Simulation summary

We ran derived from AFQMC on cohesion (with the RPA's size correction) on orthorhombic lead aluminate (PbAl<sub>2</sub>O<sub>4</sub>) [Ama2, No. 40] and found that its electron correlation contribution to the cohesive energy is 1.91 eV per atom.